{"compound": "MgHgS2", "space_group": "Cm", "system": "Cu substituting for Mg (site 2 of 2), 1 in 8", "method": "GAM", "calculated occupied-unoccupied gap [eV]": 0.000}
{"compound": "rhombohedral Bi2Se3", "space_group": "R-3m", "system": "potassium atom occupying a bismuth lattice site (K_Bi), sublattice concentration 1/14", "method": "r2SCAN+D3(BJ)", "unit cell dimension a [Å]": 4.155, "c lattice constant [Å]": 29.10, "mean dopant–neighbour distance over the 6 closest atoms [Å]": 3.181, "volumetric strain based on volume per atom [%]": -0.458}